Simulation summary

## Mo on CdTe(110)
r2SCAN meta-GGA results
areal energy density of the interface: 1.49 J/m²

## HfNi₂Ga/GaN(0001) stack
r2SCAN meta-GGA results
areal energy density of the interface: 0.74 J/m²